{"formula": "Sr6RhSb2", "sg": "P-62m", "case": "(10-10) surface, 22.5 Å film", "xc": "HSE03", "remark": "doubtful: it includes the strain energy of another functional's geometry", "surface energy [J/m²]": 0.4}
{"formula": "GaInAu3Sb(100)", "sg": "P2_1/m, #11", "case": "7.7 Å thick film", "xc": "MACE-MPA-0 (machine-learned potential)", "surface energy [J/m²]": 0.5}
{"formula": "Zr2N(110)", "sg": "I4_1/amd, #141", "case": "7.9 Å thick film", "xc": "PET-OMat-S (machine-learned potential)", "surface energy [J/m²]": 2.1}
{"formula": "InSb2Se(010)", "sg": "P-1, #2", "case": "20.9 Å thick film", "xc": "DFT-HSE06", "surface energy [J/m²]": 0.0}
{"formula": "Cs2SeF4Cl2(101)", "sg": "I4/m, #87", "case": "17.4 Å thick film", "xc": "DFT-HSE06", "remark": "doubtful: it includes the strain energy of another functional's geometry", "surface energy [J/m²]": 0.1}
{"formula": "CuAgCs2O4(010)", "sg": "Amm2, #38", "case": "5.2 Å thick film", "xc": "r2SCAN+rVV10", "remark": "doubtful: it includes the strain energy of another functional's geometry", "surface energy [J/m²]": 0.2}
{"formula": "WTi5Ge2Si2(010)", "sg": "Cmmm, #65", "case": "6.5 Å thick film", "xc": "DFT-PBEsol", "surface energy [J/m²]": 1.5}
{"formula": "LaIrCoO6", "sg": "P312", "case": "(11-20) surface, 7.6 Å film", "xc": "DFT-r2SCAN", "remark": "doubtful: the run may have ended in a false, metastable or unconverged electronic or spin state", "surface energy [J/m²]": 1.3}
{"formula": "SnTaSe2(11-20)", "sg": "P6_3/mmc, #194", "case": "8.5 Å thick film", "xc": "DFT-r2SCAN", "surface energy [J/m²]": 0.8}
{"formula": "Au4Pd2Ca(101)", "sg": "I4/mmm, #139", "case": "8.4 Å thick film", "xc": "DFT-PBEsol", "surface energy [J/m²]": 1.3}
{"formula": "Sn4Cu2Ni(0001)", "sg": "R-3m, #166", "case": "8.8 Å thick film", "xc": "DFT-r2SCAN", "surface energy [J/m²]": 0.8}
{"formula": "fcc Rh(001)", "case": "17.0 Å thick film", "xc": "DFT-PBEsol", "surface energy [J/m²]": 2.8}
{"formula": "Mo2W4Nb(100)", "sg": "Fmm2, #42", "case": "7.9 Å thick film", "xc": "DFT-PBEsol", "surface energy [J/m²]": 3.9}
{"formula": "SnHfSe2Te2(100)", "sg": "C2/m, #12", "case": "12.5 Å thick film", "xc": "DFT-PBEsol", "surface energy [J/m²]": 0.1}
{"formula": "IrScLiSb(110)", "sg": "F-43m, #216", "case": "11.3 Å thick film", "xc": "DFT-PBEsol", "surface energy [J/m²]": 1.3}
{"formula": "Sr2BaO3(100)", "sg": "Immm, #71", "case": "7.4 Å thick film", "xc": "rigid-ion Morse (force field)", "surface energy [J/m²]": 1.0}
{"formula": "Zn2CdSTe2(11-20)", "sg": "P3m1, #156", "case": "4.2 Å thick film", "xc": "mBEEF", "remark": "doubtful: it includes the strain energy of another functional's geometry", "surface energy [J/m²]": 0.2}
{"formula": "Sc8Y(110)", "sg": "I4/mmm, #139", "case": "13.8 Å thick film", "xc": "WC", "remark": "doubtful: it includes the strain energy of another functional's geometry", "surface energy [J/m²]": 1.3}
{"formula": "AgAuZr2(110)", "sg": "P4/mmm, #123", "case": "8.6 Å thick film", "xc": "r2SCAN+SOC", "remark": "doubtful: it includes the strain energy of another functional's geometry", "surface energy [J/m²]": 1.4}
{"formula": "GaIn4As4Sb(100)", "sg": "I-4m2, #119", "case": "6.5 Å thick film", "xc": "DFT-r2SCAN", "surface energy [J/m²]": 0.6}
{"formula": "Ac2MgO4(100)", "sg": "I4/mmm, #139", "case": "9.8 Å thick film", "xc": "SOGGA", "remark": "doubtful: it includes the strain energy of another functional's geometry", "surface energy [J/m²]": 1.2}
{"formula": "AuTi2(001)", "sg": "I4/mmm, #139", "case": "22.3 Å thick film", "xc": "vdW-DF-cx", "surface energy [J/m²]": 3.0}
{"formula": "AuSn(110)", "sg": "Pm-3m, #221", "case": "14.8 Å thick film", "xc": "MS0", "remark": "doubtful: it includes the strain energy of another functional's geometry", "surface energy [J/m²]": 0.4}
{"formula": "ScIn3S6", "sg": "P21/m", "case": "(010) surface, 5.7 Å film", "xc": "DFT-HSE06", "surface energy [J/m²]": 0.4}